{"compound": "W(110) (clean surface)", "system": "reaction Hf(NO3)4 → HfN4O12* (with its ring open) at a full inhibitor layer of aniline (bound by aniline → C6H6N* + ½ H2; 2.7 per nm²), 1.48 nm² cell", "method": "rev-vdW-DF2//r²SCAN+rVV10", "remark": "not checked against measurements; from a constrained structure, not a true saddle; the inhibitors move aside, over an unknown barrier", "ETS relative to the separated reactants [eV]": -2.38}
{"compound": "a-HfO2 slab with 6.7 surface OH per nm²", "system": "MoO2Cl2 adsorbed on a full inhibitor layer of 3-hexyne (bound by hexyne + H* → C6H11*; 2.5 per nm²), less one molecule per cell,, 1.19 nm² cell, gas at 10 Pa", "method": "transition-state theory on optB88-vdW//r²SCAN+rVV10", "remark": "not checked against measurements; one patch of a glass that a learned potential made; with estimated vibrations", "log10 of the fractional coverage of physisorbed or chemisorbed intact molecules in equilibrium with the gas at 400 °C, not counting reactions": -6.4}
{"compound": "clean TiN(100)", "system": "(1,3-cyclohexadiene)(p-cymene)ruthenium adsorbed on a full inhibitor layer of acetylacetone (enol) (bound by Hacac → C5H7O2* + ½ H2; 3.4 per nm²), 1.78 nm² cell", "method": "transition-state theory on r²SCAN+rVV10", "remark": "not checked against measurements; its electronic state is in doubt; with estimated vibrations", "Arrhenius activation energy for molecular desorption (250 °C) [eV]": 0.64, "log10 of the prefactor of molecular desorption in s⁻¹ at 250 °C": 18.9, "log10 of the rate coefficient for molecular desorption in s⁻¹ at 150 °C": 11.3, "log10 of the rate coefficient for molecular desorption in s⁻¹ at 250 °C": 12.8}
{"compound": "amorphous SiO2 with 4.1 OH per nm²", "system": "reaction O-H* + Ru(EtCp)(NC4H4) → O-Ru(NC4H4)* + EtCpH (Ru(EtCp)(NC4H4) = (ethylcyclopentadienyl)(pyrrolyl)ruthenium), 1.45 nm² cell, gas at 10 Pa", "method": "transition-state theory on ωB97M-V//r²SCAN+rVV10", "remark": "r2SCAN+rVV10 missed its lab check on sticking probabilities; a lower path may exist; an upper limit; one patch of a glass that a learned potential made; the adsorbed and transition states count from slightly different forms of the surface; the reference surface relaxed to a lower form; the slab has a lower form", "log₁₀ of the net reaction rate per surface site (s⁻¹) at 150 °C, side reactions ignored": -18.3, "log₁₀ of the net reaction rate per surface site (s⁻¹) at 250 °C, side reactions ignored": -12.3, "log₁₀ of the net reaction rate per surface site (s⁻¹) at 350 °C, side reactions ignored": -9.6, "log₁₀ of the net reaction rate per surface site (s⁻¹) at 450 °C, side reactions ignored": -7.8}
{"compound": "Ru(0001) (clean surface)", "system": "reaction CCTBA → C12H9Co2O6* + H* (by C-H scission; CCTBA = dicobalt hexacarbonyl tert-butylacetylene) at a full inhibitor layer of aniline (bound by aniline → C6H6N* + ½ H2; 1.9 per nm²), 1.57 nm² cell, gas at 10 Pa", "method": "transition-state theory on rev-vdW-DF2//r²SCAN+rVV10", "remark": "not checked against measurements; from a constrained structure, not a true saddle; other bonds change too; the inhibitors move aside, over an unknown barrier; the top may be a constrained point on the way into the layer; with estimated vibrations", "log₁₀ of the net reaction rate per surface site (s⁻¹) at 150 °C, side reactions ignored": 2.5, "log₁₀ of the net reaction rate per surface site (s⁻¹) at 250 °C, side reactions ignored": 1.0, "log₁₀ of the net reaction rate per surface site (s⁻¹) at 350 °C, side reactions ignored": 0.0}
{"compound": "bare Cu(111)", "system": "reaction HfCl4 → HfCl3* + Cl* at a full inhibitor layer of benzoic acid (bound by PhCOOH → C7H5O2* + ½ H2; 5.4 per nm²), 1.48 nm² cell", "method": "rev-vdW-DF2//r²SCAN+rVV10", "remark": "not checked against measurements; an inhibitor lifts off the surface, over an unknown barrier; includes a rearrangement of the surface; the inhibitors move aside, over an unknown barrier; the top may be a constrained point on the way into the layer", "ETS relative to the separated reactants [eV]": 1.60, "shift of the transition-state energy by the inhibitor, inhibited less uninhibited surface, each at its best site [eV]": 2.24}